First-principles data

| compound | case | method | remark | result |
|---|---|---|---|---|
| rearranged form of fluorinated wurtzite ZnO(10-10), with F | recoil ejection of Zn from the surface, 0 K, 1.34 nm² cell, Zn kicked outward along the normal, 4 Zn-F and 1 Zn-O bonds to the surface, 1.34 Å below the topmost atom | r²SCAN molecular dynamics | not checked against measurements | estimated final outward KE of escaped ZnF2 following a recoil of 5.057 eV 0.23 eV; estimated final outward KE of escaped ZnF2 following a recoil of 7.668 eV 2.30 eV; estimated final outward KE of escaped ZnF2 following a recoil of 12.78 eV 5.96 eV |
| initially clean amorphous InGaZnO4 in which O is replaced by 2 F, 7.7 per square nanometre | recoil ejection of ZnF from the surface, kick along the outward normal to the group ZnF as a whole with ligands that it shared with its neighbours, which has 1 Zn-O, 3 Zn-F and 1 F-Ga bonds to the surface and whose Zn lies 1.01 Å below the highest atom, 1.16 nm² cell at 0 K | r²SCAN molecular dynamics | not checked against measurements; may be off, as the trajectory didn't conserve energy well; a learned potential made the glass | estimated final outward KE of escaped ZnF2 following a recoil of 7.113 eV 0.14 eV |